transition-state theory on r2SCAN+rVV10 gives the reaction Hf(NEtMe)4 → Hf(NEtMe)3* + NEtMe* (Hf(NEtMe)4 = tetrakis(ethylmethylamido)hafnium) at a full inhibitor layer of (dimethylamino)trimethylsilane (bound by SiMe3(NMe2) → SiC5H14N* + ½ H2; 2.0 per nm²) on bare W(110) (1.48 nm² cell, gas at 10 Pa) (remark: not checked against measurements; the inhibitors move aside, over an unknown barrier; the product can fall back, so it assumes a further step that takes 1 s; with estimated vibrations) a log10 of the net turnover frequency in s⁻¹ at 150 °C, neglecting competing reactions of -27.6, a log10 of the net turnover frequency in s⁻¹ at 250 °C, neglecting competing reactions of -26.3 and a log10 of the net turnover frequency in s⁻¹ at 350 °C, neglecting competing reactions of -25.3.

transition-state theory on ωB97M-V//r2SCAN+rVV10 predicts that the reaction Ru(chd)(CO)2* + H2 → RuH(CO)2(chd·H)* (and then RuC8H10O2 leaves to the gas) on amorphous Si3N4 with 4.3 NH2 and 4.3 NH per nm², carrying the product of Ru(chd)(CO)3 → Ru(chd)(CO)2* + CO (1.16 nm² cell, gas at 10 Pa) (remark: not checked against measurements; an upper limit; its edge-sharing tetrahedra may be unusually reactive; one patch of a glass that a learned potential made; the slab has a lower form) has a log10 of the net turnover frequency in s⁻¹ at 150 °C, neglecting competing reactions of -4.4, a log10 of the net turnover frequency in s⁻¹ at 250 °C, neglecting competing reactions of -2.8, a log10 of the net turnover frequency in s⁻¹ at 350 °C, neglecting competing reactions of -1.7 and a log10 of the net turnover frequency in s⁻¹ at 450 °C, neglecting competing reactions of -0.9.

transition-state theory on r2SCAN+rVV10 predicts that the reaction MoHOBr2* + H2 → MoH2Br2(OH)* on Si(100)-(2×1), with one H on each dimer atom, carrying the product of MoO2Br2 → MoOBr2(H)* + O* (with what it took from the surface in brackets) (1.18 nm² cell, gas at 10 Pa) (remark: not checked against measurements; a higher saddle may lie on the way; the product can fall back, so it assumes a further step that takes 1 s; with estimated vibrations) has a log10 of the net turnover frequency in s⁻¹ at 150 °C, neglecting competing reactions of -18.4, a log10 of the net turnover frequency in s⁻¹ at 250 °C, neglecting competing reactions of -17.1, a log10 of the net turnover frequency in s⁻¹ at 350 °C, neglecting competing reactions of -16.2 and a log10 of the net turnover frequency in s⁻¹ at 450 °C, neglecting competing reactions of -15.6.

transition-state theory on r2SCAN+rVV10 gives the reaction MoO2Cl2 → MoO2Cl* + Cl* at a full inhibitor layer of acetic acid (bound by AcOH → C2H3O2* + ½ H2; 7.6 per nm²) on pristine Ru(0001) (1.57 nm² cell, gas at 10 Pa) (remark: not checked against measurements; the adsorbed precursor is ionized, so this holds only at about one per cell; the inhibitors move aside, over an unknown barrier; the product can fall back, so it assumes a further step that takes 1 s; with estimated vibrations) a log10 of the net turnover frequency in s⁻¹ at 250 °C, neglecting competing reactions of -15.5, a log10 of the net turnover frequency in s⁻¹ at 400 °C, neglecting competing reactions of -15.0 and a log10 of the net turnover frequency in s⁻¹ at 550 °C, neglecting competing reactions of -14.7.

transition-state theory on optB88-vdW//r2SCAN+rVV10 gives the reaction [O]* + MoO2Cl2 → Cl* + [O]MoO2Cl* at a full inhibitor layer of pivalic acid (bound by tBuCOOH → C5H9O* + O* + ½ H2; 2.6 per nm²) on pristine Mo(110) (1.54 nm² cell, gas at 10 Pa) (remark: not checked against measurements; from a constrained structure, not a true saddle; the product can fall back, so it assumes a further step that takes 1 s; the top may be a constrained point on the way into the layer; with estimated vibrations) a log10 of the net turnover frequency in s⁻¹ at 250 °C, neglecting competing reactions of -4.2, a log10 of the net turnover frequency in s⁻¹ at 400 °C, neglecting competing reactions of -6.4 and a log10 of the net turnover frequency in s⁻¹ at 550 °C, neglecting competing reactions of -7.8.

transition-state theory on optB88-vdW//r2SCAN+rVV10 gives the reaction O-H* + SiH(NMe2)3 → O-SiH(NMe2)2* + HNMe2 (SiH(NMe2)3 = tris(dimethylamino)silane) on amorphous SiO₂ with a methylated surface, used as a model of SiOCH, having 2.8 Si-CH₃ and 1.4 OH per square nanometer (1.45 nm² cell, gas at 10 Pa) (remark: r2SCAN+rVV10 missed its lab check on sticking probabilities; a higher saddle may lie on the way; one patch of a glass that a learned potential made; the slab may have a lower form) a log10 of the net turnover frequency in s⁻¹ at 150 °C, neglecting competing reactions of 2.4, a log10 of the net turnover frequency in s⁻¹ at 250 °C, neglecting competing reactions of 1.3, a log10 of the net turnover frequency in s⁻¹ at 350 °C, neglecting competing reactions of 0.6 and a log10 of the net turnover frequency in s⁻¹ at 450 °C, neglecting competing reactions of 0.1.

transition-state theory on rev-vdW-DF2//r2SCAN+rVV10 predicts that the reaction Ru(EtCp)2 → C14H17Ru* + H* (by C-H scission; Ru(EtCp)2 = bis(ethylcyclopentadienyl)ruthenium) at a full inhibitor layer of iodoethane (bound by EtI → C2H5* + I*; 2.7 per nm²), less one molecule per cell, on bare Cu(111) (1.48 nm² cell, gas at 10 Pa) (remark: not checked against measurements; an unconfirmed saddle; assumes that the H is carried off; with estimated vibrations) has a log10 of the net turnover frequency in s⁻¹ at 150 °C, neglecting competing reactions of -1.3, a log10 of the net turnover frequency in s⁻¹ at 250 °C, neglecting competing reactions of -1.2 and a log10 of the net turnover frequency in s⁻¹ at 350 °C, neglecting competing reactions of -1.0.

transition-state theory on HSE06-D3(BJ)//r2SCAN+rVV10 gives the reaction O-H* + MoO2Cl2 → O-MoO2Cl* + HCl at a full inhibitor layer of iodoethane (bound by EtI + H* → C2H5* + HI; 4.5 per nm²) on amorphous Al₂O₃ with 7.2 OH/nm² (1.11 nm² cell, gas at 10 Pa) (remark: not checked against measurements; a higher saddle may lie on the way; an unconfirmed saddle; one patch of a glass that a learned potential made; the separated products may be too high; the slab has a lower form; with estimated vibrations) a log10 of the net turnover frequency in s⁻¹ at 250 °C, neglecting competing reactions of 4.0, a log10 of the net turnover frequency in s⁻¹ at 400 °C, neglecting competing reactions of 3.1 and a log10 of the net turnover frequency in s⁻¹ at 550 °C, neglecting competing reactions of 2.4.